Calculated properties

1. CaGd2MgAlSi3O11N (F222): r2SCAN density 5.15 g/cm³, energy above competing phases 46 meV/atom, cohesive energy 6.44 eV/atom
2. potassium metaphosphate (P213, #198): HSE06 computed least direct gap 6.96 eV
3. copper gallium aluminum oxide (Cu2GaAlO4) (C2/m, #12): the study of doping limits (r2SCAN, against HSE06's band edges) p-type doping limit above the valence-band top -0.76 eV, n-type doping limit below the conduction-band bottom 1.13 eV
4. Y2Ru2Sn (Immm): r2SCAN density 7.71 g/cm³, energy above competing phases 46 meV/atom, cohesive energy 5.32 eV/atom, states at Fermi level 0.67 per eV per atom
5. Ge2TeI2 (R-3m, #166): HSE06+D3 net moment 0.0 μB/atom
6. barium hafnium arsenide (BaHfAs2) (R-3m, #166): r2SCAN volume 27 Å³/atom
7. magnesium pyroarsenate (P-3, #147): r2SCAN bulk modulus 109 GPa
8. Bi18In4BeZr30N (P31m, #157): PBEsol net moment 0.0 μB/atom